DFT results

Formula	Space group	Method	Result
Li3AlP2	Cmce, #64	DD-RSH-CAM	calculated excess of the least direct gap over the band gap by DD-RSH-CAM 0.00 eV
Y2AgGaO5	P31m, #157	r2SCAN, averaged at 300 K, over all directions	mean hole mass 3.53 mₑ